At the rev-vdW-DF2 level, the band of the antisymmetric N-H stretch of NH2 bonded to Hf and Si (one mode per cell) at the reacting site after the step N-H* + HfCl4 → N-HfCl3* + HCl on α-cristobalite SiO2(101) with 4.9 NH2 per nm² (1.6 nm² cell) (remark: such values missed their lab check in r2SCAN+rVV10; one of several forms of this termination; the product may have lower forms) shows a harmonic normal-mode frequency of 3371 1/cm.

At the rev-vdW-DF2 level, the band of the symmetric Ge-H stretch of GeH3 bonded to Si (2 modes per cell) at the reacting site after the step Ge2H6(g) → GeH3* + GeH3* (at the two atoms of one dimer (bare Si and bare Si)) on otherwise H-covered Si(001)-2×1 (2.4 nm² cell) (remark: the product may have lower forms) shows an intensity-weighted mean harmonic frequency of 2039 1/cm.